DFT results

MnIrSi (space group Pnma) by r²SCAN -> energy of the FM state above the lowest magnetic order (collinear or noncollinear) 24 meV per magnetic atom
MnMoN2 (space group Pbcm) by r²SCAN -> energy of the FM state above the lowest magnetic order (collinear or noncollinear) 307 meV per magnetic atom
ThMn2GaGe (space group P4/nmm) by DFT-LDA -> energy of the FM state above the lowest magnetic order (collinear or noncollinear) 89 meV per magnetic atom
Fe3V2O8 (space group C2/m) by r²SCAN -> energy of the FM state above the lowest magnetic order (collinear or noncollinear) 0.0 meV per magnetic atom
Cr₃FeS₆ (space group P1̄, #2) by r²SCAN -> energy of the FM state above the lowest magnetic order (collinear or noncollinear) 109 meV per magnetic atom
Mn₄Li₃O₇ (space group R3, #146) by r²SCAN -> energy of the FM state above the lowest magnetic order (collinear or noncollinear) 26 meV per magnetic atom
TcFe₂ZnO₆ (space group R3, #146) by r²SCAN -> energy of the FM state above the lowest magnetic order (collinear or noncollinear) 292 meV per magnetic atom
CrRb₂P₂ (space group C2/m, #12) by r2SCAN+rVV10 -> energy of the FM state above the lowest magnetic order (collinear or noncollinear) 31 meV per magnetic atom
Fe2Ga2GeN5 (space group C2) by r²SCAN -> energy of the FM state above the lowest magnetic order (collinear or noncollinear) 185 meV per magnetic atom
Fe₅Li₂S₈ (space group P1, #1) by r²SCAN -> energy of the FM state above the lowest magnetic order (collinear or noncollinear) 451 meV per magnetic atom
Fe₂MgAs₂ (space group P2/c, #13) by r²SCAN -> energy of the FM state above the lowest magnetic order (collinear or noncollinear) 82 meV per magnetic atom
Mn2Ge (space group P-62m) by r²SCAN -> energy of the FM state above the lowest magnetic order (collinear or noncollinear) 0.0 meV per magnetic atom
Mn₅Ni₄F₁₈ (space group P321, #150) by r2SCAN+U -> energy of the FM state above the lowest magnetic order (collinear or noncollinear) 29 meV per magnetic atom
OsFeO₄ (space group P2/c, #13) by r²SCAN -> energy of the FM state above the lowest magnetic order (collinear or noncollinear) 0.0 meV per magnetic atom